First-principles data

compound & space group & case & theory & remark & result \\
\hline
bare Ta(110) surface & - & reaction aniline → C6H6N* + H* (by C-H scission), 1.23 nm² cell & RPBE//r2SCAN+rVV10 & r2SCAN+rVV10 missed its lab check on barriers & ΔE‡ (from the adsorbed state) 0.44 eV; transition-state energy referenced to the reactants at infinite separation -0.90 eV \\
SiI$_3$N(CH$_3$)$_2$(ads) → SiI$_2$N(CH$_3$)$_2$(ads) + I(ads) on Si-terminated TaSi$_2$(10$\bar{1}$2) & - & - & rev-vdW-DF2 & - & silicon-iodine distance in the activated complex (bond being broken) 2.69 Å; modulus of the imaginary harmonic frequency of the transition structure on a rigid slab 46 cm^-1; transition-state net Bader charge of the adsorbate -0.42 e; ΔZPE‡ (forward) -0.01 eV \\
a-Al$_2$O$_3$ slab with 7.2 surface OH per nm² & - & reaction O-H* + MoOCl4 → O-MoOCl3* + HCl at a full inhibitor layer of butylphosphonic acid (bound by BuPO3H2 + OH* → PC4H10O3* + H2O; 5.4 per nm²), less one molecule per cell,, 1.11 nm² cell & r2SCAN+rVV10 & not checked against measurements; one patch of a glass that a learned potential made; the reference layer relaxed to a lower form; the slab has a lower form & reaction energy from the separated reactants to the separated products 0.13 eV \\
amorphous indium gallium zinc oxide with an atomic ratio of In:Ga:Zn = 1:1:2 & - & O atom (neighbours Ga at 1.86 Å (which has 4 O), Zn at 2.09 Å (3 O), In at 2.12 Å (6 O), Zn at 2.13 Å (4 O); 3.5 Å from the defect) at an O vacancy (charge 0; the missing O was bonded to 3 In and 1 Zn; nearest metals In at 1.8 Å, Zn at 1.8 Å, In at 2.2 Å, In at 2.9 Å and Zn at 3.7 Å) & LAK on r2SCAN geometries & such values missed their lab check; a learned potential made the glass; the sign means little, as η is near 1 & ¹⁷O NMR quadrupolar coupling parameter C_Q -1.88 MHz; electric field gradient asymmetry parameter 0.92 \\
gas-phase ion-pair formation e⁻ + Ru(CO)4(NMe3) → Ru(CO)3(NMe3)⁻ + CO⁺ + e⁻ & - & - & B2GP-PLYP-D3(BJ)//ωB97X-D3(BJ) & not checked against measurements & 0 K thermochemical limit for the reaction 14.41 eV \\
gas-phase reaction SiMe3(OSiH3) → SiMe3 + OSiH3 & - & - & ωB97M(2)//PBE0-D3(BJ) & not checked against measurements & reaction enthalpy for bond cleavage at 298 K 573.5 kJ mol⁻¹ \\
Mo3 adsorbed on CH$_3$-terminated α-cristobalite SiO$_2$(101) (4.9 Si-CH$_3$/nm²) & - & lowest flat-lying form & r2SCAN+rVV10 & - & shortest Mo-Mo bond length in the cluster 2.14 Å; nearest-neighbour distance to surface H 2.16 Å; Bader net charge on the supported cluster (positive = electron-deficient) 0.15 e; cluster net spin magnetic moment from Hirshfeld analysis 1.9 μB; adhesion energy relative to the free cluster frozen in its supported geometry (positive = bound) 0.74 eV \\
monoclinic HfO2 & P21/c & Sn on Hf's site next to interstitial H, charge 0, spin 1/2, about C1 symmetry, nucleus: Sn with 6 O at 2.05 to 2.34 Å, part of the defect and with the most spin & r2SCAN on HSE06 geometries & this charge is never the stable one; the isotropic part lacks core polarization & a$_{iso}$(¹¹⁹Sn) -27106 MHz; ¹¹⁹Sn dipolar hyperfine coupling T (A∥ = a$_{iso}$ + 2T) -67.7 MHz \\
gas-phase dissociative ionization e⁻ + GeMe3(CH2Ph) → GeMe3⁺ + CH2Ph + 2 e⁻ & - & - & PBE0-D3(BJ)//ωB97X-D3(BJ) & not checked against measurements & 0 K thermochemical limit for the reaction 9.13 eV \\
homogeneous gas-phase protolytic reaction between IrF$_6$ and HCl producing IrClF$_5$ and HF & - & - & ωB97X-D3(BJ) & - & ΔS$_r$(T = 298 K, P = 1 bar) 13.9 J/(mol K); change in zero-point energy on reaction 3.2 kJ mol⁻¹ \\
pristine Rh(111) & - & C atom (bonded to 3 H and N; one of 2 alike) of intact adsorbed HNMe2, coverage 1.01 per nm² & r2SCAN+rVV10 & - & minimum bond distance r$_{min}$(C–H) 1.09 Å; longest C–H bond 1.10 Å; bond distance R(C–N) 1.47 Å; vertical distance above the highest heavy atom of the adsorbate-free surface 2.9 Å \\
bare Ru(0001) surface & - & reaction EtI → C2H4* + I* + H* (in which further bonds part too; EtI = iodoethane), 1.01 nm² cell, gas at 10 Pa & transition-state theory on r2SCAN+rVV10 & this method missed its lab check on sticking probabilities; a lower path may exist; a structure isn't fully relaxed; its electronic state is in doubt; other bonds change too & log10(net TOF / s⁻¹) at 150 °C, without competing reactions 4.3; log10(net TOF / s⁻¹) at 250 °C, without competing reactions 4.3; log10(net TOF / s⁻¹) at 350 °C, without competing reactions 4.2; log10(net TOF / s⁻¹) at 450 °C, without competing reactions 4.2 \\